Calculated properties

Q: What does r2SCAN+rVV10 give for Y<sub>2</sub>Sc<sub>2</sub>BiSb (I4mm, No. 107)?
A: The μ_0M_s is 0.21 T and the degree of spin polarisation at the Fermi energy is -2 %.

Task: estimate the r²SCAN result for LaCo<sub>3</sub>Sn<sub>2</sub> (P6<sub>3</sub>/mmc, No. 194).
Answer: perceptual lightness L* 75, a* -1, CIELAB yellow-blue coordinate b* 4 and metric chroma C*<sub>ab</sub> 4

Q: What does r2SCAN+rVV10 give for Cs<sub>2</sub>LiTlCl<sub>6</sub> (Fm-3m, No. 225)?
A: The average atomic basin volume of cesium from Bader analysis is 35.8 Å^3, the average atomic basin volume of lithium from Bader analysis is 3.8 Å^3, the average atomic basin volume of thallium from Bader analysis is 17.2 Å^3 and the average atomic basin volume of chlorine from Bader analysis is 30.5 Å^3.

Q: What does r²SCAN give for Sc<sub>3</sub>NbO (Pm-3m, No. 221)?
A: The bulk modulus is 106 GPa.

Task: estimate the r²SCAN result for HfZrCN (R3m).
Answer: reflectivity (450 nm) 20 %, reflectivity (550 nm) 21 %, reflectivity (633 nm) 47 % and reflectivity (650 nm) 52 %

Task: estimate the r²SCAN result for RhSb (Pnma, No. 62).
Answer: shear elastic modulus 63.6 GPa, Young's modulus 167 GPa, Poisson's ratio ν 0.31, crystal density 10 g/cc, inverse volume compressibility 145 GPa and universal elastic anisotropy index 0.52
When it is measured, the density is 10.27 g/cm³ (MnP type, bracketed value, consistent with X-ray cell).

Q: What does r²SCAN give for CaRh (Cmcm, No. 63)?
A: The plasma frequency ω<sub>p</sub> is 4.11 eV, the rms electron group velocity at E<sub>F</sub> is 5.44 ×10⁵ m/s, the ρ·λ is 16.9 ×10⁻¹⁶ Ω m², the minimum plasma energy ħω_p is 1.19 eV, the largest principal value of ω<sub>p</sub> is 5.07 eV and the electrical resistivity times electron mean free path (ρ·λ) for transport along the best axis is 11.0 ×10⁻¹⁶ Ω m².

Task: estimate the r²SCAN result for Sr<sub>2</sub>Pt<sub>2</sub>Zn<sub>15</sub> (R-3m, No. 166).
Answer: bulk modulus 81 GPa

Q: What does r²SCAN give for ScMg<sub>3</sub>Pd<sub>2</sub> (Pmc2<sub>1</sub>, No. 26)?
A: The average atomic basin volume of scandium from Bader analysis is 12.5 Å^3, the average atomic basin volume of magnesium from Bader analysis is 7.1 Å^3 and the average atomic basin volume of palladium from Bader analysis is 39.5 Å^3.

Task: estimate the r2SCAN+rVV10 result for Fe2TaS3 (P21/m).
Answer: shear elastic modulus 23.3 GPa, Young's modulus 58.5 GPa, Poisson's ratio ν 0.26, crystal density 5.95 g/cc, inverse volume compressibility 29.2 GPa and universal elastic anisotropy index 7.4

Q: What does r²SCAN give for CaAl<sub>2</sub>SiO<sub>6</sub> (P2/c, No. 13)?
A: The calculated VBM–CBM gap is 5.6 eV.

Q: What does r²SCAN give for LaMg<sub>4</sub>Zn<sub>2</sub> (Cmmm, No. 65)?
A: The bulk modulus is 48 GPa.

Q: What does r2SCAN+rVV10 give for CaEuAu<sub>2</sub>Bi<sub>2</sub> (P3m1, No. 156)?
A: The μ_0M_s is 0.52 T and the degree of spin polarisation at the Fermi energy is 39 %.

Task: estimate the r2SCAN+U result for Ni<sub>4</sub>Pd<sub>2</sub>O<sub>9</sub> (P-3c1, No. 165).
Answer: average partial charge on nickel by Bader partitioning 1.41 e, average partial charge on palladium by Bader partitioning 1.48 e and average partial charge on oxygen by Bader partitioning -0.96 e

Task: estimate the r²SCAN result for Sr<sub>2</sub>IrO<sub>3</sub> (Immm, No. 71).
Answer: shear elastic modulus 68.1 GPa, Young's modulus 172 GPa, Poisson's ratio ν 0.26, crystal density 7.59 g/cc, inverse volume compressibility 111 GPa and universal elastic anisotropy index 1.3

Q: What does r²SCAN give for Nb2Zn3Al (R-3m)?
A: The average partial charge on niobium by Bader partitioning is 0.58 e, the average partial charge on zinc by Bader partitioning is -0.69 e and the average partial charge on aluminum by Bader partitioning is 0.90 e.

Task: estimate the r²SCAN result for Er<sub>12</sub>Re<sub>5</sub>C<sub>15</sub> (P-62m, No. 189).
Answer: stiffness matrix element C<sub>11</sub> 296 GPa, stiffness matrix element C<sub>12</sub> 100 GPa, stiffness matrix element C<sub>13</sub> 58.4 GPa, stiffness matrix element C<sub>33</sub> 286 GPa and stiffness matrix element C<sub>44</sub> 52.5 GPa

Task: estimate the r²SCAN result for Ba<sub>2</sub>MgSn (Fm-3m, No. 225).
Answer: average atomic basin volume of barium from Bader analysis 32.3 Å^3, average atomic basin volume of magnesium from Bader analysis 36.1 Å^3 and average atomic basin volume of tin from Bader analysis 55.3 Å^3

Task: estimate the r²SCAN result for Y<sub>6</sub>As<sub>3</sub>P<sub>2</sub>Se (C2/m, No. 12).
Answer: abs. cross section per particle volume (small sphere in water, 400–700 nm) 10 μm²/μm³ and abs. cross section per particle volume (small sphere in water, 700–1350 nm) 4.6 μm²/μm³

Task: estimate the r2SCAN+U result for Na<sub>3</sub>NpBr<sub>6</sub> (P2<sub>1</sub>/c, No. 14).
Answer: average atomic basin volume of sodium from Bader analysis 10.5 Å^3, average atomic basin volume of neptunium from Bader analysis 22.0 Å^3 and average atomic basin volume of bromine from Bader analysis 42.6 Å^3

Task: estimate the r²SCAN result for VFe<sub>9</sub>Al<sub>2</sub> (P4/mmm, No. 123).
Answer: V 3d orbital occupancy per atom 3.9, mean energy of the filled vanadium 3d states measured from the Fermi level -2.52 eV, Fe 3d orbital occupancy per atom 6.8, mean energy of the filled iron 3d states measured from the Fermi level -2.74 eV, Al 3p orbital occupancy per atom 2.6 and mean energy of the filled aluminum 3p states measured from the Fermi level -4.07 eV

Q: What does r2SCAN+rVV10 shifted to the HSE06 gap give for Ba3LaLuS6 (R-3c)?
A: The refractive index extrapolated to infinite wavelength is 2.29, the high-frequency dielectric constant is 5.27, the n at 589 nm is 2.42, the long-wavelength refractive-index anisotropy is 0.092, the 589 nm birefringence is 0.126 and the Abbe's number is 13.

Q: What does r2SCAN+rVV10 give for EuICl (Pnma, No. 62)?
A: The first-neighbor distance r(Eu–Cl) is 2.97 Å and the first-neighbor distance r(Eu–I) is 3.41 Å.

Q: What does r2SCAN+rVV10 give for AgSbH2Cl8 (C2/m)?
A: The electron DOS mass m<sub>de</sub> is 2.8 m₀, the effective density of states for electrons at T = 300 K is 1.2e+20 cm^-3, the energy difference between the first and second conduction bands is 3.37 eV, the hole effective mass m<sub>h</sub>* is 1.8 m₀, the hole density-of-states effective mass is 6.3 m₀ and the effective density of states at the valence band edge at 300 K is 3.9e+20 cm^-3.

Q: What does r2SCAN+rVV10 give for Fr<sub>2</sub>RbAsI<sub>6</sub> (Fm-3m, No. 225)?
A: The conduction-band effective mass is 0.45 m₀.

Task: estimate the r²SCAN result for K3TlPd3O8 (C2/m).
Answer: mean atomic volume 15 Å³ per atom

Q: What does r2SCAN+rVV10 give for K<sub>3</sub>AuS<sub>2</sub> (R-3c, No. 167)?
A: The formation enthalpy is -1.1 eV per atom.

Q: What does r²SCAN give for Ni5In3Ge2 (Cmcm)?
A: The perceptual lightness L* is 74, the a* is 3, the CIELAB yellow-blue coordinate b* is 4 and the metric chroma C*<sub>ab</sub> is 5.

Q: What does r²SCAN give for Cu<sub>3</sub>Au<sub>5</sub> (Cmmm, No. 65)?
A: The ε<sub>2</sub>^inter(0.5 eV) is 83, the ε<sub>2</sub>^inter(0.75 eV) is 22, the ε<sub>2</sub>^inter(1 eV) is 9.3, the ε<sub>2</sub>^inter(1.25 eV) is 4.9, the ε<sub>2</sub>^inter(1.5 eV) is 2.9 and the ε<sub>2</sub>^inter(2 eV) is 6.9.

Task: estimate the r²SCAN result for Ba<sub>2</sub>Zr<sub>2</sub>O<sub>5</sub> (Imma, No. 74) (remark: metallic, and in good metals electrons carry most of the heat).
Answer: bulk-to-shear modulus ratio 1.55, longitudinal speed of sound 6.15 km s⁻¹, shear wave velocity 3.62 km s⁻¹, average elastic wave velocity v<sub>m</sub> 4.01 km s⁻¹, θ<sub>Debye</sub> 468 K and κ<sub>min</sub> 1.1 W m-1 K-1

Task: estimate the r²SCAN result for Cu5AuZn6 (Cmmm).
Answer: average partial charge on copper by Bader partitioning -0.12 e, average partial charge on gold by Bader partitioning -0.82 e and average partial charge on zinc by Bader partitioning 0.24 e

Q: What does r²SCAN give for YRuIn<sub>3</sub> (Pm-3m, No. 221)?
A: The shear elastic modulus is 46.9 GPa, the Young's modulus is 121 GPa, the Poisson's ratio ν is 0.30, the crystal density is 8.35 g/cc, the inverse volume compressibility is 99.0 GPa and the universal elastic anisotropy index is 1.1.